Computed values

[RPBE//rev-vdW-DF2] HCOOH(ads) → COOH(ads) + H(ads) on Mo(321) at a CO precoverage of 9.0 nm⁻², slab cell with a surface area of 1.11 nm² (remark: the layer has a lower arrangement that the search missed; the layer rearranges into a higher form than its reference, and a lower one may exist; the search may have missed a lower arrangement of the layer): change in apparent activation energy relative to the clean surface, both measured from the gas phase = 0.95 eV